compound; symmetry; system; method; remark; result
rhombohedral MgPb4S5; No. 166; -1.5% [11-20] uniaxial strain; DFT-PBEsol; -; "energy difference ΔE with respect to the unstrained lattice 1.127 meV per atom; uniaxial tensile stress (negative in compression) -0.964 GPa"
rock-salt InP; Fm-3m; +2.4% uniaxial strain along [110]; DFT (r2SCAN); doubtful; energy difference ΔE with respect to the unstrained lattice 4.365 meV per atom
monoclinic Cd5HgS3TeSe2; No. 8; -2.4% biaxial strain in (001), no Poisson relaxation; SevenNet-0 (machine-learned potential); -; "energy difference ΔE with respect to the unstrained lattice 10.46 meV per atom; half-trace of the in-plane stress tensor (compression negative) -2.537 GPa"
InB3P3As; Cm; +1% biaxial strain in the (001) plane; PET-OMat-S (machine-learned potential); -; "energy difference ΔE with respect to the unstrained lattice 1.812 meV per atom; half-trace of the in-plane stress tensor (compression negative) 1.838 GPa"